First-principles data

formula & symmetry & system & functional & remark & result \\
\hline
InAuCuBi & P3m1, No. 156 & neutral In monovacancy (V_In), simulation box of 36 atoms & DFT-PBEsol & - & N(E) within ~0.4 eV of E_F 0.378 states/eV per atom \\
Hf₃Ti₃Ge₂Si & P31m, No. 157 & neutral antisite Hf on the Ti sublattice (Hf_Ti), simulation box of 27 atoms & DFT (r2SCAN) & - & N(E) within ~0.4 eV of E_F 0.550 states/eV per atom \\
Pd2AuGa2 & P4/mbm & Zn substituting for Au, 1 in 6 & BEEF-vdW & doubtful & N(E) within ~0.4 eV of E_F 0.271 states/eV per atom \\
GdAl₃C₃ & P6₃/mmc, No. 194 & - & MVS & - & N(E) within ~0.4 eV of E_F 0.028 states/eV per atom; near-E_F spin polarization 74.02 %; highest spin magnetic moment among all atomic sites 6.772 Bohr magnetons \\